In2SeS (space group Cm), sheet, 1 layer by PBEsol+D3(BJ) → ionization potential (IP) 5.49 eV
Sn3SiS8, neutral S vacancy (site 2 of 3) in a sheet, 24-atom cell by LDA (remark: doubtful) → ionization potential (IP) 5.98 eV